Within DFT (LDA), Bi2TeSeS (C2/m) (remark: doubtful: it includes the strain energy of another functional's geometry) is found to have an energy of mixing from Bi2Te2S and Bi2Se2S in the C2/m structure of 3.535 meV/atom.